Relaxed structures from a DFT study of the recoil ejection of MoO from the surface of a monolayer of MoS2, then modified (S replaced by 2 O: 8.6 per nm²); 3 Mo-O and 1 O-Mo bonds to the surface and whose Mo lies 3.35 Å below the highest atom

They can include metastable forms, forms that only their symmetry keeps from distorting, and reference structures, such as a clean host or a free molecule. Many lattices were held, and may come from another functional. Learned potentials proposed many of the starting structures, and made any amorphous part.

A slab (16 Mo, 24 O and 20 S atoms), relaxed in r2SCAN:
60
Lattice="12.6927 0 0 -6.3464 10.9922 0 0 0 19.3" pbc="T T F"
S 1.57 6.398 1.686
S 3.128 3.658 1.769
S 6.392 3.676 1.821
S 4.842 6.468 1.81
S 0.045 9.186 1.839
S 4.732 0.845 1.901
S 1.522 0.88 1.935
S 7.946 0.908 1.991
S -1.631 6.384 2.021
S 3.206 9.172 1.978
S -0.145 3.657 2.063
S 7.934 6.422 2.209
S -3.201 9.234 2.207
S 11.066 0.737 2.282
S 9.514 3.688 2.285
S 6.297 9.201 2.292
Mo 4.702 4.564 3.312
Mo 3.108 7.196 3.328
Mo 3.13 1.879 3.4
Mo 6.221 1.858 3.423
Mo 1.607 4.645 3.364
Mo 0.104 7.341 3.367
Mo -1.448 10.005 3.549
Mo 0.105 1.775 3.62
Mo 1.573 9.995 3.566
Mo 7.645 4.507 3.714
Mo 6.148 7.147 3.731
Mo -2.978 7.398 3.813
Mo -4.813 10.378 3.847
Mo 9.137 1.884 3.881
Mo -1.421 4.68 3.909
Mo 4.63 9.687 3.946
O -4.691 8.284 4.23
O 11.028 2.599 4.286
O 9.448 5.517 4.297
O 9.547 0.007 4.446
O 1.59 6.386 4.444
O 6.069 3.59 4.548
O 4.515 6.241 4.519
O 2.966 8.719 4.637
O 0.158 9.08 4.568
O 7.507 0.941 4.65
O 1.682 1.247 4.67
O -1.191 6.593 4.675
O 6 10.965 4.686
O 0.322 3.808 4.77
S 3.183 3.746 4.937
O 7.119 5.965 4.933
S 4.696 0.945 5.021
O 8.701 3.293 5.001
O 5.666 8.557 5.048
O -2.344 8.883 5.072
O -4.191 10.209 5.87
O -1.488 4.513 6.08
S -0.159 3.975 6.492
S -3.196 9.261 6.469
O -3.731 8.01 6.865
O -0.175 2.638 6.951
O 0.735 4.926 7.033
O -2.26 9.934 7.291
